DFT results

crystal & space group & system & lab value & functional & result \\
\hline
GaMg$_{4}$Sn$_{3}$ & Pmm2 & - & - & DFT (r2SCAN) & ρλ product along the least favorable axis 19.1 ×10⁻¹⁶ Ω m² \\
Tl2HgUCl6 & P1 & - & - & r²SCAN+U & ΔE$_{f}$ -1.51 eV per atom \\
Au$_{3}$BaGa$_{2}$ & Cmcm & - & - & DFT (r2SCAN) & hyperbolic bandwidth 0.00 eV; average imaginary part of the interband relative permittivity (800–2500 nm) 37 \\
BaCr(PO4)2 & P-3 & - & - & r²SCAN+U & μ$_{0M}$ 0.15 T \\
FeINa$_{2}$O$_{6}$ & P2$_{1}$/c & - & - & DFT (r2SCAN) & iodine electric field gradient (V$_{zz}$) -1.00 ×10²¹ V/m²; EFG asymmetry (I) 0.63; absolute value of eQV_zz/h at the iodine nucleus 16.6 MHz; highest NQR transition frequency for I 4.67 MHz \\
Ag$_{2}$As$_{2}$KNa$_{3}$ & Pm & - & - & DFT (r2SCAN) & effective mass of electrons 0.29 m_0 \\
NaTa$_{2}$Te$_{4}$ & C2/m & - & - & r²SCAN+rVV10 & volume-specific absorption cross-section σ$_{abs}$/V of a small sphere in H₂O (400–700 nm) 10 μm²/μm³; volume-specific absorption cross-section σ$_{abs}$/V of a small sphere in H₂O (700–1350 nm) 5.3 μm²/μm³ \\
BaFeSi4O10 & P21212 & - & - & r²SCAN+U shifted to the HSE06 gap & direct optical absorption onset E$_{onset}$ at 1 μm⁻¹ 4.94 eV; calculated offset of the absorption onset above the band gap 0.83 eV; direct optical absorption onset E$_{onset}$ at 10 μm⁻¹ 6.74 eV; linear absorption coefficient (direct transitions, 589 nm) 0.00 per μm; theoretical maximum power conversion efficiency of a 0.5 μm thick solar cell from direct absorption 0.0 % \\
RuAsSe & P21/c & - & density = 8.11 g/cm³ (arsenopyrite type, 298 K, X-ray density) & DFT (r2SCAN) & energy above the ground-state hull 60 meV atom⁻¹; cohesive energy (E$_{coh}$) 4.38 eV per atom; density 7.99 g/cm^3 \\
Ca7In3N2 & Cmmm & - & - & DFT (r2SCAN) & intraband plasma frequency 3.18 eV; √⟨v_F²⟩ 4.56 ×10⁵ m/s; ρ$_{0λ}$ product 23.3 ×10⁻¹⁶ Ω m²; smallest principal plasma frequency 2.31 eV; largest principal plasma frequency 4.00 eV; ρλ product along the best axis 15.3 ×10⁻¹⁶ Ω m² \\
BGeHf$_{3}$ & Cmcm & - & - & DFT (r2SCAN) & volume-specific absorption cross-section σ$_{abs}$/V of a small sphere in H₂O (400–700 nm) 16 μm²/μm³; volume-specific absorption cross-section σ$_{abs}$/V of a small sphere in H₂O (700–1350 nm) 6.2 μm²/μm³ \\
BiI$_{6}$Li$_{2}$Rb & R$\bar{3}$ & - & - & r²SCAN+rVV10 & atomic volume 42.1 Å^3/atom \\
Ba$_{3}$InZn & P2$_{1}$/c & - & - & DFT (r2SCAN) & μ$_{0M}$ 0.012 T; spin polarization at the Fermi level 13 % \\
arsenic(II) sulfide & Pbcn & - & - & r²SCAN+rVV10 & mean Bader effective charge Q$_{B}$ of As 0.61 e; mean Bader effective charge Q$_{B}$ of S -0.61 e \\
NiSn$_{4}$ & P4/mmm & - & - & DFT (r2SCAN) & nickel electric field gradient (V$_{zz}$) -0.93 ×10²¹ V/m²; EFG asymmetry (Ni) 0.00; absolute value of eQV_zz/h at the nickel nucleus 3.66 MHz; highest NQR transition frequency for Ni 1.83 MHz; tin electric field gradient (V$_{zz}$) 7.15 ×10²¹ V/m²; EFG asymmetry (Sn) 0.57 \\
AgBi$_{2}$O$_{8}$Ru & Cmmm & - & - & DFT (r2SCAN) & mean Bader atomic volume of silver 14.6 Å^3; mean Bader atomic volume of bismuth 14.3 Å^3; mean Bader atomic volume of ruthenium 10.1 Å^3; mean Bader atomic volume of oxygen 12.9 Å^3 \\
C10H10BrNS & P-1 & - & - & r²SCAN+rVV10 & absolute value of eQV_zz/h at the sulfur nucleus 27.6 MHz; highest NQR transition frequency for S 14.3 MHz; bromine electric field gradient (V$_{zz}$) 3.39 ×10²¹ V/m²; EFG asymmetry (Br) 0.23; absolute value of eQV_zz/h at the bromine nucleus 25.3 MHz; highest NQR transition frequency for Br 12.8 MHz \\
Sr3ZnGa & Cmcm & - & - & r²SCAN+rVV10 & hyperbolic bandwidth 0.00 eV; average imaginary part of the interband relative permittivity (800–2500 nm) 36 \\
Au$_{5}$CaSc$_{4}$ & P4/mmm & - & - & DFT (r2SCAN) & Ca 3d contribution to N(E$_{F}$) in states per eV per Ca atom 0.40; Sc 3d contribution to N(E$_{F}$) in states per eV per Sc atom 0.74; Au 5d contribution to N(E$_{F}$) in states per eV per Au atom 0.077 \\
AgTe & Pnma & - & - & r²SCAN+rVV10 & shortest Ag–Te distance 2.80 Å \\
SnSr$_{2}$Te$_{4}$ & Ama2 & 119Sn Mössbauer spectrum & - & r²SCAN+rVV10 & Sn IS vs. CaSnO$_{3}$ or SnO$_{2}$ 1.83 mm/s; electric quadrupole splitting at the tin nucleus -0.26 mm/s; tin electric field gradient (V$_{zz}$) 3.08 ×10²¹ V/m²; EFG asymmetry (Sn) 0.09 \\
PtS$_{3}$Y$_{8}$ & P6$_{3}$mc & - & - & r²SCAN+rVV10 & magnetization M 0.02 Bohr magnetons per atom \\
Au$_{2}$CuF$_{12}$ & C2/c & - & - & r²SCAN+U & unsigned on-site spin magnetic moment (Cu, w/ SOC) 0.82 Bohr magnetons; total spin moment (SOC included) 1.00 μB per formula unit \\
Co$_{3}$GaTa$_{2}$ & P6$_{3}$/mmc & - & - & DFT (r2SCAN) & intraband plasma frequency 2.86 eV; √⟨v_F²⟩ 2.51 ×10⁵ m/s; ρ$_{0λ}$ product 16.7 ×10⁻¹⁶ Ω m²; smallest principal plasma frequency 2.34 eV; largest principal plasma frequency 3.68 eV; ρλ product along the best axis 10.9 ×10⁻¹⁶ Ω m² \\
Ca$_{2}$O$_{6}$SnZr & R3 & - & - & DFT (r2SCAN) & ∂E$_{g}$/∂p 45.8 meV/GPa; calculated derivative of the band gap with respect to ln V -7.16 eV; calculated V(∂E$_{g}$^dir/∂V) -7.37 eV; modulus of hydrostatic compression 156 GPa \\
GePd$_{6}$Y$_{2}$ & P$\bar{3}$m1 & - & - & DFT (r2SCAN) & volume-specific absorption cross-section σ$_{abs}$/V of a small sphere in H₂O (400–700 nm) 16 μm²/μm³; volume-specific absorption cross-section σ$_{abs}$/V of a small sphere in H₂O (700–1350 nm) 4.8 μm²/μm³ \\
K$_{2}$NiS$_{2}$ & Immm & - & - & hybrid DFT (HSE06) & calculated E$_{g}$ (direct) 3.05 eV; calculated band gap with SOC 2.59 eV \\
AgAlAu & I4mm & - & - & DFT (r2SCAN) & silver electric field gradient (V$_{zz}$) -5.45 ×10²¹ V/m²; EFG asymmetry (Ag) 0.00; aluminum electric field gradient (V$_{zz}$) -0.15 ×10²¹ V/m²; EFG asymmetry (Al) 0.00; absolute value of eQV_zz/h at the aluminum nucleus 0.515 MHz; highest NQR transition frequency for Al 0.155 MHz \\
GaNiPd$_{14}$ & Amm2 & - & - & DFT (r2SCAN) & absolute value of eQV_zz/h at the gallium nucleus 12.1 MHz; highest NQR transition frequency for Ga 6.06 MHz \\
Al$_{9}$GaMg$_{2}$ & P4/mmm & - & - & DFT (r2SCAN) & wavelength of the reflectance dip 720 nm; R at the reflectance dip 80 % \\
Ba$_{2}$MgZn$_{7}$ & P$\bar{4}$m2 & - & - & DFT (r2SCAN) & number of electrons in occupied 5p states per Ba atom 6.0; centroid of the occupied Ba 5p PDOS (E$_{F}$ = 0) -13.62 eV; number of electrons in occupied 3d states per Zn atom 10; centroid of the occupied Zn 3d PDOS (E$_{F}$ = 0) -7.32 eV \\
Ga$_{9}$Mn$_{2}$Y$_{3}$ & Immm & - & - & DFT (r2SCAN) & elastic constant C$_{11}$ 169 GPa; elastic constant C$_{12}$ 68.3 GPa; elastic constant C$_{13}$ 44.5 GPa; elastic constant C$_{22}$ 133 GPa; elastic constant C$_{23}$ 48.6 GPa; elastic constant C$_{33}$ 141 GPa \\